[RPBE on rescaled r2SCAN geometries] osmium monosilicide (Pm3̄m), freestanding 0.62-nm-thick (110)-oriented thin film, 3 atomic layers, 300 K, current along [001] (remark: not checked against measurements): ballistic conductance per width (Fermi level shifted by -0.2 eV) = 7.30 G₀/nm, ballistic conductance per width (Fermi level shifted by -0.1 eV) = 8.13 G₀/nm, ballistic conductance per width (Fermi level shifted by +0.1 eV) = 7.50 G₀/nm, ballistic conductance per width (Fermi level shifted by +0.2 eV) = 7.69 G₀/nm